Simulation summary

## AlIr (space group Pm-3m, #221), Ru_Al defect
r2SCAN results
Ru Bader charge: -0.01 e
Ru site moment, m(Ru): 0.35 Bohr magnetons
relaxation volume ΔV_rel: 3.1 Å³
nearest Ru–Ir separation: 2.65 Å
nearest Ru–Al separation: 2.94 Å